{"compound": "full-Heusler Co2ScGe", "method": "r2SCAN meta-GGA", "states at the Fermi level [per eV per atom]": 0.23}
{"compound": "GaZnCa", "space_group": "P-6m2, No. 187", "method": "r2SCAN meta-GGA", "states at the Fermi level [per eV per atom]": 0.38}
{"compound": "TiZrSc", "space_group": "P-6m2, No. 187", "method": "r2SCAN meta-GGA", "states at the Fermi level [per eV per atom]": 0.96}
{"compound": "Ni6Cu5As", "space_group": "Immm", "method": "r2SCAN meta-GGA", "states at the Fermi level [per eV per atom]": 0.44}
{"compound": "InScBa", "space_group": "P4/nmm, No. 129", "method": "r2SCAN meta-GGA", "states at the Fermi level [per eV per atom]": 0.049}
{"compound": "La6SiSb2Se3", "space_group": "C2/m", "method": "r²SCAN+rVV10", "states at the Fermi level [per eV per atom]": 0.35}
{"compound": "Ni5Y2Ge3", "space_group": "Cmc21, No. 36", "method": "r2SCAN meta-GGA", "states at the Fermi level [per eV per atom]": 0.71}
{"compound": "AlW3", "space_group": "Cmcm, No. 63", "method": "r2SCAN meta-GGA", "states at the Fermi level [per eV per atom]": 0.25}
{"compound": "LiPd3Al", "space_group": "Cmcm", "method": "r2SCAN meta-GGA", "states at the Fermi level [per eV per atom]": 0.25}
{"compound": "Sc5Pt9Si7", "space_group": "P-6", "method": "r2SCAN meta-GGA", "states at the Fermi level [per eV per atom]": 0.16}
{"compound": "ZrV2B4", "space_group": "Immm", "method": "r2SCAN meta-GGA", "states at the Fermi level [per eV per atom]": 0.19}
{"compound": "PdCaN", "space_group": "P42/mmc, No. 131", "method": "r2SCAN meta-GGA", "states at the Fermi level [per eV per atom]": 0.41}
{"compound": "Ga7Au4La3", "space_group": "C2/m, No. 12", "method": "r2SCAN meta-GGA", "states at the Fermi level [per eV per atom]": 0.36}
{"compound": "Ti3Zn", "space_group": "Pm-3m", "method": "r2SCAN meta-GGA", "states at the Fermi level [per eV per atom]": 0.91}
{"compound": "Mg7Li5", "space_group": "C2/m, No. 12", "method": "r2SCAN meta-GGA", "states at the Fermi level [per eV per atom]": 0.33}
{"compound": "MnPt5Cu4", "space_group": "Pmma", "method": "r2SCAN meta-GGA", "states at the Fermi level [per eV per atom]": 0.50}